Crystal, Symmetry, System, Functional, Remark, Result
CuIn3As2Se2, P-4m2, -, SG4, -, shear modulus (Hill average) 22.49 GPa; Young's modulus (Hill average) 59.89 GPa; elastic constant C11 98.03 GPa; elastic constant C12 32.67 GPa; elastic constant C13 49.49 GPa; elastic constant C33 74.24 GPa
Ga6As5Sb, Pm, -, r2SCAN meta-GGA, -, electron effective mass 0.04 electron masses
PbSrSbBr, R3m, -, rev-vdW-DF2, -, electron effective mass 0.23 electron masses
Na2ZrSeO6, R-3, "+2% biaxial strain in the (0001) plane, other dimensions held", DFT (PBEsol), -, "mean in-plane stress, positive in tension 6.591 GPa"
ZrSnO4, Pmmm, -, r2SCAN meta-GGA, -, energy relative to the I41md order -26.55 meV/atom
TbPtC2, Amm2, -1% uniaxial strain along [100], DFT (PBEsol), -, volume 13.4 Å³ per atom
C8H8O2Te2, P-1, -, DFT-LDA, doubtful: it includes the strain energy of another functional's geometry, formation energy -0.10 eV per atom
Ag2CuInS4, I-42m, "+1.6% biaxial strain in the (001) plane, other dimensions held", PBEsol+DMFT, -, largest lasting moment of a d shell in the paramagnet 0.029 μB; largest instantaneous moment of a d shell 0.450 μB; mass enhancement of the quasiparticles 1.006
AlCuSSe, C2/m, -, HSE06 hybrid DFT, -, formation energy -0.75 eV per atom
delafossite silver aluminium oxide, R-3m, +1.5% uniaxial strain along [11-20], SCAN, -, onset of strong absorption (10 per μm) 3.283 eV; reflectance at 589 nm 18.17 %; refractive index at 589 nm 2.486; extinction coefficient at 589 nm 0.000; refractive index at 193 nm 0.899; extinction coefficient at 193 nm 1.106
C13H10N4O5, C2, -, HISS, -, electron effective mass 3.36 electron masses
Zr2SiGeO8, I-4m2, -, MACE-MPA-0+D3(BJ) (machine-learned potential), -, formation energy -3.03 eV per atom
CuPt-ordered GaP0.5As0.5, R3m, at 1.5 GPa, r2SCAN meta-GGA, -, lowest optical phonon at the zone centre (negative if imaginary) 70.96 cm⁻¹
Au8Ag3, C2/m, -1.5% biaxial strain in the (001) plane, r2SCAN+SOC, -, density of states within about 0.4 eV of the Fermi level 0.267 states/eV per atom
Sr2AuSn, Amm2, -, r2SCAN meta-GGA, -, density 6.213 g/cm³; mean distance to the nearest neighbour 3.054 Å; lattice constant a 4.773 Å; lattice constant b 4.861 Å; lattice constant c 11.31 Å; mean distance from the Sn site to its 2 nearest neighbours 2.788 Å
Ga2Al4P5As, Cm, +2% biaxial strain in the (001) plane, mBJ, -, calculated smallest direct gap 2.411 eV
CuSnBi, P-43m, -, TM, doubtful: it includes the strain energy of another functional's geometry, formation energy 0.07 eV per atom
Ge2Bi2S2Te3, R3m, +0.8% biaxial strain in the (0001) plane, r2SCAN+rVV10, -, calculated smallest direct gap 0.782 eV
ordered MgS0.25Se0.75, Pmm2, -, DFT (PBEsol), -, calculated smallest direct gap 2.564 eV
Ti3MoCo2Si3, Amm2, +1% biaxial strain in the (001) plane, r2SCAN+rVV10, -, density of states within about 0.2 eV of the Fermi level 0.560 states/eV per atom
ScInS2, P6_3/mmc, -0.5% biaxial strain in the (10-10) plane, DD-r2SCANH+SOC, -, calculated smallest direct gap 2.233 eV
Al4ZrGeS10, Amm2, -, TASK, -, hole mass (harmonic mean over directions) 0.568 m_e
YFe2Ge2, I4/mmm, +0.75% biaxial strain in the (001) plane, MVS, -, magnetic moment 0.98 μB per atom
Y2PbSi, Amm2, -, r2SCAN meta-GGA, -, bulk modulus 74 GPa